First-principles data

We ran HSE06 on r2SCAN geometries on a Zn atom (bonded to 4 O; 3.78 Å from the defect) at interstitial H (charge -1; as a hydroxyl; nearest metals Ga at 2.4 Å, Ga at 2.5 Å, Zn at 2.8 Å, Ga at 2.8 Å and Zn at 3.3 Å) in a-GaZnO (Ga:Zn = 1:2) (remark: such values missed their lab check; a learned potential made the glass; it may ionize in a larger cell; metals trap two of the electrons, and in HSE06 such forms are almost never as stable as charge +1; includes a lasting rearrangement of the glass) and found that its ⁶⁷Zn quadrupole coupling constant (C_Q) is 18.2 MHz.
We ran LAK on r2SCAN geometries on a Zn atom (bonded to 4 O; to 5 O without the defect; 3.06 Å from the defect) at two interstitial H from a split H2 (charge 0; as one H on metal and a hydroxyl; the metals nearest to either H are Zn at 1.7 Å, In at 2.1 Å, In at 2.6 Å, In at 2.8 Å and In at 2.9 Å) in a-InZnO (In:Zn = 2:1) (remark: such values missed their lab check; a learned potential made the glass) and found that its ⁶⁷Zn quadrupole coupling constant (C_Q) is 26.7 MHz.
We ran binary-encounter-Bethe (BEB) theory on G0W0 levels//ωB97X-D3(BJ) on gaseous Ga(SH)3 (name: tris(sulfanyl)gallium) (remark: not checked against measurements) and found that its total electron-impact ionization cross section at 12 eV is 1.00 Å², its total electron-impact ionization cross section at 15 eV is 3.28 Å², its total electron-impact ionization cross section at 20 eV is 7.11 Å², its total electron-impact ionization cross section at 30 eV is 11.8 Å², its total electron-impact ionization cross section at 50 eV is 15.0 Å² and its total electron-impact ionization cross section at 70 eV is 15.2 Å².
We ran RPBE-D3//r2SCAN+rVV10 on RuCp2 adsorbed on bare InAs(110) (coverage 0.64 per nm², intact) (remark: the same calculation in r2SCAN+rVV10 missed its lab check) and found that its adsorption energy (negative if bound) is -0.60 eV.